Simulation summary

Compound  Symmetry  Case  Functional  Result
niobium diselenide  -  nanosheet, fixed MoSe2 cell  revPBE  density of states within about 0.2 eV of the Fermi energy 0.934 states/eV per atom
Pd3Te  Fm-3m  -  DFT-PBE  density of states within about 0.2 eV of the Fermi energy 0.434 states/eV per atom; ⟨vF⟩ 6.840 10⁵ m/s
GaBAsSb  R3m  on the lattice of InBAsSb  r2SCAN+rVV10  density of states within about 0.2 eV of the Fermi energy 0.351 states/eV per atom; ⟨vF⟩ 6.989 10⁵ m/s
ScTaCd2As2  F222, no. 22  -  PBE+SOC  density of states within about 0.2 eV of the Fermi energy 0.770 states/eV per atom